Relaxed structures from a DFT study of a Si vacancy near the interface of SiO2 on relaxed Si0.5Ge0.5(001)

They can include metastable forms and reference structures, such as a clean host or a free molecule. Learned potentials proposed many of the starting structures, and made any amorphous part.

A periodic cell (Ge47H4O72Si88, charge +1, net moment 1 μB), relaxed in r2SCAN:
211
Lattice="11.1006 0 0 0 11.1006 0 0.0499 0.6202 30.3851" pbc="T T T"
O 10.447 5.466 0.152
O 0.521 0.138 0.471
Ge 6.559 1.146 0.508
O 4.96 9.319 0.55
Ge 1.722 7.306 0.556
Si 4.667 4.718 0.73
Si 6.548 6.327 0.744
Si 10.232 10.32 0.831
Si 9.495 4.4 0.933
Si 5.712 8.36 1.691
Si 8.334 0.177 1.927
Si 2.859 5.703 1.923
Ge 5.406 2.775 1.974
Ge 10.989 2.968 2.063
Ge 0.264 8.62 2.061
Si 8.141 5.643 2.328
Si 7.021 9.747 3.201
Ge 3.813 1.259 3.322
Si 1.452 4.313 3.292
Ge 4.212 7.178 3.265
Ge 9.607 1.555 3.441
Ge 9.753 7.154 3.368
Si 6.842 4.114 3.527
Si 1.661 10.096 3.465
Ge 5.533 11.134 4.604
Si 2.743 2.912 4.716
Ge 0.03 5.668 4.714
Si 8.354 8.513 4.731
Ge 11.102 0.13 4.766
Ge 5.484 5.656 4.751
Si 2.877 8.551 4.75
Si 8.295 2.918 4.889
Ge 6.91 1.446 6.125
Si 4.088 4.282 6.124
Si 9.712 4.324 6.148
Ge 1.448 7.115 6.086
Ge 6.988 7.06 6.093
Si 9.692 9.852 6.143
Ge 1.389 1.569 6.159
Si 4.215 9.85 6.153
Ge 5.533 2.93 7.497
Si 2.754 5.664 7.497
Si 8.339 5.674 7.51
Ge 0.024 8.503 7.512
Ge 5.6 8.486 7.522
Si 2.798 11.224 7.488
Si 8.32 11.194 7.516
Ge 11.101 2.967 7.552
Ge 4.129 1.53 8.908
Ge 9.68 1.522 8.896
Si 1.411 4.331 8.915
Si 6.976 4.293 8.88
Ge 4.146 7.065 8.87
Ge 9.693 7.084 8.902
Si 1.448 9.867 8.895
Si 6.986 9.853 8.916
Si 8.341 2.941 10.272
Si 2.788 2.967 10.276
Ge 5.556 5.659 10.264
Ge 11.095 5.662 10.298
Si 2.798 8.483 10.272
Si 8.33 8.502 10.281
Ge 0.028 11.224 10.289
Ge 5.577 11.233 10.293
Si 4.17 9.848 11.649
Si 9.689 9.855 11.643
Ge 1.443 1.575 11.686
Ge 7 1.563 11.696
Si 4.145 4.317 11.663
Si 9.688 4.286 11.675
Ge 1.431 7.06 11.67
Ge 6.958 7.09 11.662
Si 8.317 5.66 13.016
Ge 11.071 8.468 13.001
Si 2.843 11.238 13.014
Ge 0.025 2.984 13.101
Ge 5.596 3.031 13.059
Si 2.774 5.628 13.075
Ge 5.54 8.491 13.079
Si 8.371 11.222 13.054
Si 1.394 9.869 14.273
Ge 4.256 1.554 14.411
Ge 9.699 6.988 14.418
Si 7.027 9.831 14.415
Ge 9.709 1.555 14.466
Si 6.944 4.445 14.494
Ge 4.076 7.073 14.46
Si 1.445 4.302 14.55
Si 2.633 8.506 15.725
Si 8.328 3.031 15.776
Si 8.38 8.454 15.781
Ge 0.086 11.202 15.777
Ge 5.719 11.232 15.816
Si 2.81 2.836 15.864
Ge 5.532 5.837 15.948
Ge 0.059 5.732 15.958
Ge 3.758 10.233 16.87
Si 2.016 0.826 16.981
Si 10.196 9.393 16.958
Si 7.156 1.568 17.142
Si 0.847 7.744 17.098
Si 4.225 4.232 17.168
Ge 9.83 4.134 17.302
Si 6.951 7.32 17.299
H 10.815 3.058 17.777
O 8.419 0.953 18.035
O 7.643 6.174 18.216
O 3.297 5.078 18.279
H 3.949 9.84 18.329
Si 5.488 2.628 18.368
O 6.403 8.436 18.392
O 9.795 9.837 18.503
O 1.848 0.736 18.648
O 4.371 1.508 18.826
O 1.078 7.635 18.751
Si 8.819 5.435 19.035
Si 8.927 11.025 19.172
O 0.893 5.136 19.434
Si 2.4 4.585 19.533
Si 2.928 1.538 19.554
O 2.306 3.007 19.594
O 9.854 6.575 19.569
O 6.082 3.234 19.75
Si 0.352 6.621 19.785
Si 6.575 9.15 19.838
O 7.575 10.411 19.817
O 9.855 0.669 20.293
O 8.123 4.765 20.35
O 5.128 9.676 20.381
Si 6.633 4.315 20.79
O 5.599 5.558 20.849
O 3.014 5.061 20.941
O 7.154 8.123 20.973
O 3.157 1.046 21.065
O 3.866 7.508 21.118
O 0.705 6.947 21.324
Si 4.192 5.982 21.506
Si 4.324 8.974 21.606
Si 10.389 11.376 21.773
O 9.991 9.822 21.972
O 3.002 9.768 22.065
O 0.88 11.478 22.069
O 6.676 3.59 22.219
Si 2.478 11.293 22.241
Si 6.886 8.117 22.573
O 5.418 8.793 22.822
O 9.613 1.173 22.871
Si 0.47 6.701 22.894
O 4.18 5.805 23.118
O 6.929 6.588 23.086
O 10.995 5.246 23.324
Si 9.622 9.061 23.338
O 10.406 7.679 23.396
O 8.017 8.915 23.413
O 3.002 0.663 23.703
Si 6.35 3.158 23.722
O 1.857 6.942 23.694
O 4.916 2.446 23.906
O 7.414 2.022 24.123
Si 9.007 1.883 24.179
O 9.674 3.32 24.336
Si 3.172 6.238 24.307
Si 10.052 4.847 24.577
Si 7.15 5.946 24.555
O 10.161 9.87 24.612
Si 3.989 1.417 24.729
O 6.447 4.488 24.65
O 8.736 5.762 24.764
O 2.781 4.901 25.132
O 3.9 7.287 25.291
O 9.286 1.046 25.536
O 6.521 6.977 25.644
O 3.061 2.319 25.714
O 4.843 11.528 25.713
Si 10.136 10.841 25.864
O 10.867 4.974 25.973
O 0.575 11.321 26.161
Si 3.173 3.831 26.253
Si 5.139 7.523 26.305
O 5.182 9.097 26.685
O 4.585 4.139 26.952
Si 4.57 10.557 26.994
O 2.943 10.52 27.121
O 9.568 10.067 27.168
Si 1.484 11.027 27.434
O 2.123 3.887 27.477
Si 10.583 5.084 27.546
O 4.904 6.67 27.662
O 9.08 5.571 27.86
Si 5.124 5.126 28.116
O 0.55 6.119 28.2
O 10.835 3.6 28.268
O 6.676 4.709 28.252
O 1.482 1.358 28.377
O 0.768 9.996 28.43
Si 1.233 3.092 28.491
O 5.09 11.075 28.451
Si 10.264 9.665 28.566
O 10.169 8.119 28.939
Si 7.928 5.4 28.989
O 4.364 4.938 29.531
Si 0.169 7.039 29.5
H 7.177 2.366 29.612
O 7.385 6.798 29.643
O 9.654 10.58 29.737
O 1.786 2.978 30.022
Si 1.861 1.344 30.146
Si 4.912 11.315 30.076
O 8.526 4.428 30.153
O 3.305 0.702 30.269
H 2.805 8.857 30.315

A periodic cell (Ge47H4O72Si88, charge +2), relaxed in r2SCAN:
211
Lattice="11.1006 0 0 0 11.1006 0 0.0499 0.6202 30.3851" pbc="T T T"
O 10.467 5.469 0.125
O 0.494 0.175 0.509
Ge 6.549 1.143 0.492
Ge 1.724 7.311 0.523
O 4.953 9.322 0.557
Si 4.676 4.714 0.712
Si 6.552 6.326 0.722
Si 10.221 10.318 0.83
Si 9.488 4.432 0.891
Si 5.712 8.363 1.688
Si 8.313 0.164 1.91
Si 2.873 5.718 1.892
Ge 5.419 2.779 1.961
Ge 0.271 8.615 2.037
Ge 10.918 3.062 2.181
Si 8.148 5.657 2.328
Si 7.022 9.739 3.204
Ge 3.838 1.265 3.308
Si 1.512 4.318 3.292
Ge 4.218 7.176 3.259
Ge 9.769 7.161 3.35
Ge 9.603 1.508 3.44
Si 6.853 4.113 3.506
Si 1.657 10.08 3.451
Ge 5.537 11.127 4.598
Si 2.773 2.897 4.725
Ge 0.014 5.66 4.708
Ge 5.495 5.659 4.743
Si 2.881 8.547 4.738
Si 8.362 8.506 4.728
Ge 0.02 0.113 4.777
Si 8.296 2.926 4.887
Ge 6.927 1.423 6.116
Si 4.114 4.275 6.126
Ge 1.472 7.097 6.076
Ge 7 7.052 6.092
Si 4.223 9.84 6.148
Si 9.703 9.836 6.146
Ge 1.402 1.563 6.158
Si 9.72 4.308 6.151
Ge 5.557 2.921 7.494
Si 2.775 5.654 7.498
Si 8.346 5.667 7.514
Ge 0.033 8.48 7.507
Ge 5.608 8.477 7.522
Si 2.811 11.212 7.485
Si 8.332 11.178 7.521
Ge 0.014 2.953 7.557
Ge 4.143 1.515 8.904
Ge 9.687 1.512 8.897
Si 1.422 4.324 8.912
Si 6.987 4.283 8.884
Ge 4.158 7.059 8.874
Ge 9.704 7.073 8.906
Si 6.992 9.841 8.918
Si 1.462 9.854 8.89
Si 8.351 2.93 10.277
Si 2.802 2.958 10.271
Ge 5.564 5.65 10.269
Ge 11.108 5.652 10.303
Si 2.808 8.473 10.275
Si 8.337 8.492 10.284
Ge 0.036 11.208 10.286
Ge 5.587 11.223 10.298
Si 9.695 9.846 11.645
Ge 1.45 1.567 11.682
Ge 7.007 1.556 11.7
Si 4.151 4.309 11.666
Si 9.697 4.278 11.678
Ge 1.439 7.053 11.673
Ge 6.965 7.083 11.665
Si 4.176 9.84 11.652
Si 8.324 5.652 13.018
Ge 11.077 8.459 13.005
Si 2.85 11.231 13.015
Ge 0.033 2.975 13.102
Ge 5.602 3.023 13.062
Si 2.78 5.62 13.078
Ge 5.546 8.483 13.083
Si 8.378 11.215 13.057
Si 1.398 9.865 14.273
Ge 4.26 1.548 14.413
Ge 9.701 6.98 14.422
Si 7.031 9.826 14.418
Ge 9.713 1.55 14.471
Si 6.949 4.442 14.498
Ge 4.079 7.067 14.463
Si 1.45 4.297 14.554
Si 2.637 8.502 15.725
Si 8.333 3.029 15.78
Si 8.381 8.447 15.783
Ge 0.091 11.197 15.778
Ge 5.722 11.227 15.817
Si 2.816 2.83 15.866
Ge 0.062 5.723 15.963
Ge 5.535 5.831 15.95
Ge 3.762 10.229 16.872
Si 2.02 0.822 16.984
Si 10.195 9.389 16.958
Si 7.156 1.567 17.144
Si 0.848 7.741 17.098
Si 4.226 4.231 17.175
Ge 9.834 4.128 17.312
Si 6.952 7.315 17.305
H 10.821 3.05 17.777
O 8.42 0.946 18.027
O 7.643 6.161 18.21
O 3.292 5.083 18.271
H 3.957 9.833 18.33
Si 5.489 2.627 18.377
O 6.404 8.429 18.394
O 9.792 9.832 18.499
O 1.851 0.734 18.647
O 1.078 7.636 18.747
O 4.372 1.506 18.826
Si 8.817 5.432 19.043
Si 8.924 11.02 19.171
O 0.891 5.141 19.433
Si 2.398 4.59 19.531
Si 2.927 1.541 19.556
O 2.306 3.01 19.578
O 9.852 6.579 19.563
O 6.088 3.233 19.754
Si 0.35 6.625 19.786
Si 6.572 9.146 19.842
O 7.569 10.41 19.81
O 9.853 0.666 20.286
O 8.12 4.768 20.358
O 5.122 9.668 20.379
Si 6.628 4.317 20.797
O 5.595 5.561 20.848
O 3.013 5.062 20.938
O 7.154 8.125 20.978
O 3.151 1.056 21.068
O 3.861 7.508 21.143
O 0.7 6.96 21.322
Si 4.19 5.978 21.513
Si 4.321 8.977 21.615
Si 10.384 11.377 21.769
O 9.987 9.823 21.97
O 3.001 9.777 22.07
O 0.874 11.483 22.069
O 6.659 3.596 22.228
Si 2.471 11.3 22.243
Si 6.884 8.124 22.579
O 5.42 8.807 22.828
O 9.597 1.171 22.862
Si 0.472 6.712 22.892
O 4.176 5.782 23.126
O 6.916 6.595 23.095
O 10.991 5.258 23.314
Si 9.624 9.069 23.342
O 10.422 7.696 23.413
O 8.02 8.913 23.42
O 2.991 0.675 23.705
Si 6.339 3.164 23.733
O 1.862 6.941 23.689
O 4.895 2.475 23.935
O 7.388 2.006 24.117
Si 8.984 1.89 24.16
O 9.623 3.343 24.287
Si 3.168 6.23 24.308
Si 10.038 4.854 24.555
Si 7.151 5.955 24.561
O 10.156 9.893 24.612
Si 3.97 1.428 24.737
O 6.465 4.49 24.664
O 8.741 5.792 24.77
O 2.76 4.905 25.148
O 3.9 7.281 25.291
O 9.289 1.081 25.531
O 3.033 2.315 25.733
O 6.521 6.979 25.658
O 4.826 11.536 25.72
Si 10.128 10.869 25.857
O 10.858 4.934 25.957
O 0.566 11.347 26.172
Si 3.157 3.83 26.26
Si 5.133 7.525 26.305
O 5.166 9.099 26.693
O 4.579 4.134 26.944
Si 4.557 10.56 26.993
O 2.93 10.526 27.139
O 9.558 10.096 27.164
Si 1.475 11.043 27.44
O 2.133 3.894 27.512
Si 10.578 5.087 27.521
O 4.895 6.671 27.666
O 9.077 5.58 27.843
Si 5.114 5.125 28.101
O 6.668 4.71 28.245
O 0.539 6.143 28.158
O 10.829 3.624 28.288
O 1.473 1.373 28.402
O 0.755 10.019 28.444
Si 1.224 3.11 28.515
O 5.073 11.077 28.458
Si 10.25 9.686 28.557
O 10.158 8.138 28.935
Si 7.921 5.41 28.959
O 4.362 4.926 29.524
Si 0.168 7.056 29.459
H 7.184 2.36 29.603
O 7.392 6.808 29.628
O 9.641 10.593 29.738
O 1.739 2.986 30.065
O 8.519 4.444 30.138
Si 4.891 11.315 30.075
Si 1.839 1.348 30.158
O 3.285 0.707 30.288
H 2.813 8.866 30.301

A periodic cell (Ge47H4O72Si88, charge +2), relaxed in r2SCAN:
211
Lattice="11.1006 0 0 0 11.1006 0 0.0499 0.6202 30.3851" pbc="T T T"
O 10.52 5.453 0.088
O 10.996 0.301 0.316
Ge 1.676 7.354 0.437
O 5.153 9.384 0.43
Ge 6.797 1.317 0.482
Si 4.691 4.887 0.65
Si 6.648 6.379 0.675
Si 9.912 10.233 0.713
Si 9.589 4.419 0.921
Si 1.047 1.221 1.002
Si 5.78 8.384 1.671
Ge 5.582 3.009 1.854
Si 2.839 5.797 1.852
Ge 0.075 8.578 1.875
Si 8.288 0.187 2.014
O 1.9 0.242 2.055
Ge 11.056 2.978 2.096
Si 8.229 5.708 2.276
Ge 4.174 7.29 3.182
Si 6.959 9.802 3.236
Si 1.344 10.15 3.168
Si 1.451 4.433 3.28
Ge 9.723 7.235 3.35
Ge 9.56 1.652 3.462
Ge 4.32 1.819 3.511
Si 6.905 4.29 3.54
Si 2.796 8.758 4.546
Ge 11.032 0.19 4.733
Si 2.745 3.095 4.748
Ge 0.023 5.774 4.696
Ge 5.457 5.795 4.708
Si 8.339 8.588 4.733
Ge 5.545 11.187 4.661
Si 8.276 3.013 4.897
Ge 1.43 7.275 5.999
Ge 1.388 1.615 6.092
Si 9.711 4.42 6.137
Ge 6.966 7.153 6.088
Si 4.104 9.941 6.103
Si 9.653 9.941 6.147
Ge 6.905 1.578 6.173
Si 4.1 4.452 6.154
Si 2.754 0.206 7.487
Si 8.293 0.169 7.535
Ge 5.495 3.037 7.52
Ge 11.103 3.037 7.505
Si 8.315 5.75 7.499
Si 2.716 5.824 7.471
Ge 5.536 8.579 7.474
Ge 11.095 8.585 7.494
Ge 4.092 1.608 8.907
Ge 9.678 1.607 8.883
Si 1.393 4.422 8.876
Si 6.962 4.38 8.89
Ge 4.122 7.168 8.873
Ge 9.669 7.157 8.89
Si 1.407 9.939 8.893
Si 6.928 9.929 8.9
Si 2.748 3.05 10.264
Si 8.323 3.009 10.266
Ge 5.524 5.738 10.26
Ge 11.062 5.72 10.284
Si 2.762 8.561 10.276
Si 8.282 8.564 10.262
Ge 5.535 11.301 10.294
Ge 11.095 11.293 10.291
Si 9.65 9.91 11.629
Ge 1.412 1.644 11.684
Ge 6.976 1.623 11.685
Si 9.666 4.343 11.678
Si 4.117 4.381 11.656
Ge 1.404 7.113 11.661
Ge 6.93 7.152 11.668
Si 4.133 9.915 11.659
Ge 5.565 3.083 13.05
Si 8.281 5.702 13.018
Ge 11.03 8.511 12.985
Si 2.799 11.294 13.022
Si 8.337 11.273 13.045
Ge 11.092 3.034 13.112
Si 2.742 5.679 13.075
Ge 5.499 8.541 13.084
Si 1.354 9.901 14.27
Ge 4.223 1.607 14.409
Ge 9.673 7.022 14.411
Si 6.997 9.877 14.407
Ge 9.675 1.591 14.47
Si 6.915 4.475 14.502
Ge 4.048 7.107 14.474
Si 1.422 4.346 14.559
Si 2.587 8.53 15.731
Si 8.295 3.055 15.793
Si 8.342 8.482 15.761
Ge 0.038 11.22 15.777
Ge 5.681 11.274 15.8
Si 2.783 2.879 15.88
Ge 11.122 5.759 15.965
Ge 5.499 5.852 15.961
Ge 3.727 10.264 16.849
Si 1.976 0.849 16.956
Si 10.155 9.397 16.954
Si 0.808 7.756 17.126
Si 7.12 1.579 17.152
Si 4.212 4.248 17.216
Ge 9.802 4.155 17.318
Si 6.933 7.33 17.287
H 10.797 3.072 17.756
O 8.351 0.901 18.029
O 7.666 6.22 18.211
H 3.931 9.878 18.308
Si 5.461 2.62 18.402
O 3.313 5.067 18.362
O 6.343 8.437 18.356
O 9.718 9.792 18.493
O 1.801 0.721 18.612
O 4.322 1.495 18.774
O 1.024 7.63 18.775
Si 8.789 5.44 19.068
Si 8.855 10.978 19.177
O 0.895 5.128 19.449
Si 2.889 1.501 19.531
O 2.264 2.967 19.59
Si 2.385 4.546 19.59
O 9.842 6.536 19.654
O 6.016 3.168 19.821
Si 0.346 6.6 19.835
Si 6.515 9.085 19.838
O 7.514 10.353 19.838
O 9.813 0.631 20.258
O 8.054 4.736 20.334
O 5.062 9.565 20.4
Si 6.62 4.216 20.874
O 7.091 7.999 20.916
O 3.149 0.955 21.011
O 2.975 4.949 21.029
O 5.556 5.424 21.036
O 3.804 7.393 21.204
O 0.747 6.904 21.367
Si 4.131 5.873 21.637
Si 4.284 8.869 21.65
Si 10.375 11.306 21.721
O 9.991 9.742 21.878
O 0.867 11.413 22.006
O 3.011 9.727 22.138
Si 2.462 11.255 22.222
O 6.817 3.427 22.26
Si 6.871 7.987 22.527
O 9.591 1.075 22.828
O 5.404 8.64 22.829
Si 0.505 6.707 22.95
O 7.019 6.476 23.082
Si 9.576 9.004 23.245
O 4.085 5.704 23.252
O 7.978 8.859 23.301
O 10.367 7.63 23.363
O 11.133 5.245 23.452
O 2.94 0.747 23.651
Si 6.471 3.035 23.78
O 1.867 7.039 23.769
O 5.015 2.357 23.916
O 9.664 3.318 24.112
Si 9.119 1.824 24.167
O 7.511 1.899 24.272
Si 3.128 6.273 24.433
O 10.015 9.849 24.516
Si 10.124 4.753 24.616
Si 7.254 5.865 24.565
Si 3.928 1.468 24.699
O 6.572 4.397 24.666
O 8.839 5.717 24.845
O 3.96 7.335 25.323
O 2.66 5.06 25.4
O 9.681 1.108 25.51
O 3.057 2.463 25.627
O 6.59 6.919 25.618
O 4.643 11.495 25.713
Si 10.267 10.739 25.79
O 10.884 4.61 26.046
O 0.768 10.769 26.05
Si 5.239 7.525 26.282
Si 3.152 3.88 26.378
O 5.317 9.106 26.657
O 4.648 4.197 26.915
Si 4.545 10.484 26.959
O 9.553 10.074 27.093
O 3.002 10.279 27.399
Si 1.511 10.891 27.474
Si 10.711 4.845 27.622
O 5.037 6.713 27.676
O 2.316 3.78 27.755
O 1.487 1.329 27.902
O 9.2 5.372 27.917
Si 5.193 5.154 28.086
O 0.617 6.032 28.124
O 6.724 4.677 28.302
O 5.257 11.126 28.341
O 11.026 3.481 28.491
Si 10.174 9.622 28.505
Si 1.394 2.766 28.592
O 0.646 10.056 28.566
O 10.172 8.039 28.778
Si 8.009 5.348 28.994
Si 0.187 7 29.352
H 7.428 2.404 29.545
O 4.407 5.004 29.505
O 7.502 6.793 29.603
O 9.312 10.348 29.681
Si 5.572 11.254 29.893
O 1.918 2.512 30.133
O 8.54 4.42 30.239
H 2.759 8.982 30.323

A periodic cell (Ge47H4O72Si88, charge +1, net moment 1 μB), relaxed in r2SCAN:
211
Lattice="11.1006 0 0 0 11.1006 0 0.0499 0.6202 30.3851" pbc="T T T"
H 2.714 8.369 0.043
O 10.48 5.503 0.097
O 5.173 9.365 0.425
Ge 6.866 1.302 0.504
Ge 1.707 7.326 0.52
O 0.42 0.225 0.658
Si 4.691 4.821 0.663
Si 6.601 6.358 0.704
Si 9.564 4.435 0.907
Si 10.222 10.339 0.879
Si 1.381 1.506 1.009
Si 5.779 8.371 1.692
O 2.712 1.092 1.851
Ge 5.572 2.949 1.883
Si 2.857 5.742 1.895
Si 8.4 0.188 2.03
Ge 0.106 8.488 1.992
Ge 11.055 3.015 2.088
Si 8.175 5.649 2.294
Ge 3.931 1.659 3.143
Ge 4.199 7.218 3.232
Si 6.976 9.804 3.215
Si 1.406 4.447 3.329
Ge 9.659 7.171 3.375
Ge 9.632 1.635 3.487
Si 6.898 4.177 3.53
Si 1.335 9.764 3.547
Ge 5.391 11.174 4.503
Si 2.704 3.032 4.705
Ge 5.474 5.694 4.725
Ge 11.069 5.74 4.746
Si 8.302 8.557 4.745
Ge 11.043 0.122 4.795
Si 2.813 8.491 4.774
Si 8.278 2.935 4.916
Ge 6.824 1.461 6.076
Ge 1.394 1.57 6.11
Si 4.074 4.34 6.13
Ge 1.405 7.099 6.149
Ge 6.954 7.092 6.098
Si 4.132 9.882 6.107
Si 9.686 4.35 6.168
Si 9.623 9.886 6.177
Ge 5.501 2.956 7.488
Ge 11.092 2.969 7.526
Si 2.719 5.664 7.537
Si 8.308 5.702 7.519
Ge 5.544 8.526 7.492
Ge 11.083 8.531 7.526
Si 2.765 11.247 7.488
Si 8.227 11.216 7.515
Ge 9.639 1.539 8.869
Ge 4.1 1.551 8.905
Si 1.382 4.314 8.932
Si 6.944 4.315 8.879
Ge 4.107 7.102 8.87
Ge 9.659 7.104 8.914
Si 1.406 9.894 8.899
Si 6.923 9.868 8.923
Si 2.755 2.966 10.294
Si 8.315 2.96 10.265
Ge 5.52 5.683 10.258
Ge 11.061 5.666 10.299
Si 2.761 8.508 10.276
Si 8.283 8.515 10.283
Ge 5.531 11.248 10.304
Ge 11.08 11.247 10.284
Si 9.652 9.867 11.639
Ge 1.407 1.576 11.697
Ge 6.972 1.577 11.689
Si 4.117 4.33 11.662
Si 9.658 4.293 11.684
Ge 1.403 7.068 11.664
Ge 6.924 7.096 11.67
Si 4.128 9.866 11.664
Si 8.281 5.661 13.026
Ge 11.038 8.474 12.99
Si 2.803 11.246 13.033
Ge 5.569 3.042 13.058
Ge 11.1 2.993 13.112
Si 2.746 5.638 13.075
Ge 5.505 8.499 13.082
Si 8.339 11.235 13.05
Si 1.359 9.866 14.276
Ge 4.228 1.568 14.417
Ge 9.677 6.992 14.408
Si 6.999 9.839 14.41
Ge 9.679 1.559 14.469
Si 6.913 4.44 14.51
Ge 4.049 7.074 14.468
Si 1.429 4.31 14.557
Si 2.601 8.505 15.728
Si 8.303 3.026 15.792
Si 8.359 8.457 15.764
Ge 0.051 11.2 15.777
Ge 5.691 11.237 15.812
Si 2.798 2.854 15.888
Ge 0.034 5.735 15.953
Ge 5.497 5.833 15.962
Ge 3.728 10.239 16.861
Si 1.984 0.832 16.965
Si 10.169 9.385 16.956
Si 0.819 7.739 17.101
Si 7.131 1.553 17.152
Si 4.212 4.24 17.229
Ge 9.813 4.14 17.303
Si 6.937 7.315 17.275
H 10.805 3.068 17.772
O 8.372 0.91 18.051
O 7.641 6.191 18.208
O 6.371 8.444 18.34
H 3.92 9.854 18.322
Si 5.481 2.613 18.401
O 3.283 5.054 18.359
O 9.764 9.805 18.502
O 1.807 0.726 18.626
O 1.052 7.626 18.748
O 4.32 1.513 18.783
Si 8.804 5.439 19.036
Si 8.897 10.987 19.188
Si 2.891 1.514 19.54
O 0.879 5.144 19.504
O 2.249 2.974 19.629
Si 2.37 4.554 19.605
O 9.837 6.571 19.592
O 6.103 3.108 19.816
Si 0.335 6.637 19.815
Si 6.548 9.093 19.817
O 7.561 10.347 19.846
O 9.846 0.641 20.282
O 8.106 4.733 20.323
O 5.102 9.599 20.375
Si 6.668 4.207 20.84
O 5.576 5.399 20.919
O 7.104 7.993 20.892
O 3.172 0.968 21.018
O 2.982 4.983 21.029
O 3.87 7.407 21.126
O 0.685 7.036 21.336
Si 4.188 5.886 21.568
Si 4.317 8.882 21.606
Si 10.407 11.358 21.758
O 9.955 9.826 21.979
O 0.907 11.405 22.028
O 3.028 9.713 22.093
Si 2.504 11.246 22.222
O 6.857 3.475 22.256
Si 6.874 7.968 22.498
O 5.426 8.665 22.797
O 9.7 1.204 22.852
Si 0.542 6.81 22.924
O 6.944 6.447 23.034
O 4.205 5.746 23.183
O 8.006 8.753 23.312
Si 9.575 9.067 23.342
O 11.084 5.359 23.361
O 10.555 7.824 23.515
O 3.031 0.698 23.652
O 1.963 7.029 23.657
Si 6.514 3.061 23.769
O 5.057 2.379 23.873
O 9.659 3.437 24.145
Si 9.178 1.922 24.191
O 7.564 1.931 24.254
Si 3.202 6.266 24.345
Si 7.223 5.899 24.535
Si 10.112 4.9 24.568
O 9.786 9.966 24.634
Si 4.019 1.453 24.68
O 6.603 4.408 24.679
O 8.817 5.85 24.765
O 2.728 4.996 25.22
O 3.955 7.324 25.302
O 9.75 1.248 25.551
O 3.123 2.414 25.62
O 6.566 6.947 25.589
O 4.816 11.527 25.677
Si 10.254 10.85 25.855
O 10.889 4.863 25.986
O 0.773 10.802 26.001
Si 3.168 3.878 26.288
Si 5.22 7.537 26.276
O 5.3 9.115 26.647
O 4.626 4.208 26.905
Si 4.631 10.547 26.945
O 9.61 10.252 27.222
O 3.065 10.486 27.313
Si 1.546 10.993 27.411
O 2.204 3.877 27.567
Si 10.66 5.024 27.568
O 5.013 6.721 27.66
O 1.352 1.42 27.854
O 9.141 5.528 27.862
Si 5.169 5.163 28.084
O 0.565 6.177 28.13
O 6.708 4.706 28.28
O 5.343 11.124 28.346
O 10.93 3.61 28.358
Si 1.296 2.904 28.462
O 0.808 10.065 28.514
Si 10.309 9.769 28.594
O 10.183 8.198 28.913
Si 7.982 5.402 28.973
Si 0.174 7.089 29.418
O 4.383 5.002 29.494
H 7.463 2.396 29.552
O 7.454 6.818 29.62
O 9.634 10.622 29.789
Si 5.631 11.242 29.914
O 1.869 2.807 29.971
O 8.559 4.447 30.172
